Si on Sn's site in rutile SnO2 [P42/mnm] (net spin 1 μB at charge +1 and 0 μB at charge 0) was studied in DD-r2SCAN + one-dimensional multiphonon theory with HSE06 coupling (remark: the carrier changes its orbital on the way; from an extrapolated curve; near or past the s-wave limit, so it only shows fast capture; such values missed their lab check badly, and real capture can be far faster), where its direct multiphonon capture cross-section at 300 K (hole capture at charge 0) equals 1.2e-13 cm².
Within r2SCAN+rVV10, a neutral P atom on Sb's site in clean AlSb (110) facet (1.61 nm² slab cell) is found to have a Bader charge of the P atom (in the top atomic layer) of -2.04 e, a Bader charge of the P atom (in the second atomic layer) of -2.19 e, a Bader charge of the P atom (in the third atomic layer) of -2.16 e, a Bader charge of the P atom (in the fourth atomic layer) of -2.16 e and a Bader charge of the P atom (in the sixth atomic layer) of -2.16 e.
A Ga atom (bonded to 4 O; to 5 O without the defect; 2.08 Å from the defect) at an O vacancy with one H 3.2 Å away (charge -1; as H on metal; the missing O was bonded to 3 Ga; the metals nearest to the vacant site are Ga at 1.6 Å, In at 1.8 Å, Ga at 2.1 Å, Ga at 3.1 Å and Ga at 3.4 Å) in a-In-Ga-O (cation ratio In:Ga = 1:5) was studied in LAK on r2SCAN geometries (remark: such values missed their lab check; a learned potential made the glass; metals trap two of the electrons, and in HSE06 such forms are almost never as stable as charge +1), where its quadrupole coupling C_Q of ⁷¹Ga equals -14.0 MHz.
Within PBE0-D3(BJ) on r2SCAN+rVV10 geometries, the reaction Si-H + H2S → Si-SH + H2 of one molecule with one Si-H bond in hydrogenated amorphous silicon, with 10% H (modelled as H12Si108) (at the bond with the lowest transition state found) (remark: barely checked against measurements; a learned potential made the glass; probably about 0.2 eV too low, to judge by coupled cluster on molecules; a higher saddle may lie on the way; the gap nearly closes, so one determinant may be unreliable; includes the molecule's move from another atom, where it may react more easily) is found to have an activation barrier (from the molecule's lowest state beside the bond) of 1.22 eV.
The band of the bend of SiH bonded to three Si (the lower in wavenumber of 2 such; one mode per cell) beside the reacting site before the step SiH3CH3(g) → SiH2CH3* + H* (at two bonded surface atoms (bare Si and bare Si)) on Si(110) slab with H atoms on the remaining surface sites (lateral cell size 1.3 nm²) was studied in PBEsol, where its harmonic wavenumber equals 550 cm-1.
Within r2SCAN, Cl on O's site in amorphous In-Zn oxide (In:Zn = 2:1) (at an O site originally bonded to Zn at 1.96 Å, Zn at 2.04 Å, In at 2.13 Å, In at 2.20 Å, Fermi level at the conduction band minimum, against ½Cl2 and ½O2) (remark: a learned potential made the glass; not checked against measurements; one site in one model) is found to have a formation energy (charge +1) of 1.12 eV.
a freestanding Hf0.5Zr0.5O2 membrane with (101) faces and 4 cation layers, derived from the polar oIII polymorph (Pca2_1) (polar along c, Hf and Zr ordered in alternate layers, positive face with 3 adsorbed H2O minus 1 H⁺, negative face with 3 adsorbed H2O plus 1 H⁺, all per 37 Å²) was studied in HSE06 on r2SCAN+rVV10 geometries (remark: not checked against measurements; the bare film is only metastable), where its energy change from the bare film (per cell, taking up H2O, negative if favorable) equals -7.959 eV.
F-43m CdTe containing 9.0×10²⁰ cm⁻³ of Cl_Te defects (6.25% of Te sites) (periodic dopant array, charge state q = 0, cell fixed to the undoped r2SCAN+rVV10 lattice, no SOC) was studied in r2SCAN (remark: not checked against measurements), where its shift of the valence band edge on doping (aligned at the host's cores) equals -0.120 eV, its spectral weight kept by the valence band edge equals 90 %, its share of the valence band edge on Cl equals 0.7 %, its shift of the conduction band edge on doping (aligned at the host's cores) equals -0.263 eV, its spectral weight kept by the conduction band edge equals 93 % and its share of the conduction band edge on Cl equals 2.2 %.